- Ca2Rh3P3 (Pmmn): r²SCAN second-order elastic constant C11 186 GPa, second-order elastic constant C12 86.9 GPa, second-order elastic constant C13 83.5 GPa, second-order elastic constant C22 233 GPa, second-order elastic constant C23 110 GPa, second-order elastic constant C33 248 GPa
- TaRhPt2 (Amm2): r²SCAN second-order elastic constant C44 135 GPa, second-order elastic constant C55 90.1 GPa, second-order elastic constant C66 89.1 GPa
- InNb6S8 (P-3): r²SCAN second-order elastic constant C11 159 GPa, second-order elastic constant C12 50.7 GPa, second-order elastic constant C13 62.5 GPa, second-order elastic constant C33 237 GPa, second-order elastic constant C44 69.3 GPa, second-order elastic constant C14 0.4 GPa
- C16H15N3 (P-1): r2SCAN+rVV10 second-order elastic constant C24 -2.3 GPa, second-order elastic constant C25 -1.7 GPa, second-order elastic constant C26 -1.1 GPa, second-order elastic constant C34 -1.9 GPa, second-order elastic constant C35 2.1 GPa, second-order elastic constant C36 -1.9 GPa
- Au3Al (C2/m): r²SCAN second-order elastic constant C46 -5.7 GPa
- La6IrP2Se3 (C2/m): r2SCAN+rVV10 second-order elastic constant C44 52.8 GPa, second-order elastic constant C55 35.0 GPa, second-order elastic constant C66 31.2 GPa, second-order elastic constant C15 15.9 GPa, second-order elastic constant C25 -5.8 GPa, second-order elastic constant C35 -2.3 GPa
- C12H15N3O (P-1): r2SCAN+rVV10 second-order elastic constant C44 9.3 GPa, second-order elastic constant C55 5.0 GPa, second-order elastic constant C66 6.2 GPa, second-order elastic constant C14 -0.7 GPa, second-order elastic constant C15 -1.1 GPa, second-order elastic constant C16 0.5 GPa
- potassium tetrachlorocobaltate(II) (K2CoCl4) (P2_1/c): r2SCAN+U+rVV10 second-order elastic constant C11 23.0 GPa, second-order elastic constant C12 16.2 GPa, second-order elastic constant C13 11.5 GPa, second-order elastic constant C22 38.0 GPa, second-order elastic constant C23 15.5 GPa, second-order elastic constant C33 32.2 GPa